We ran PBEsol on CaMgSe2 in C2/m and found that its CBM effective mass is 0.23 mₑ.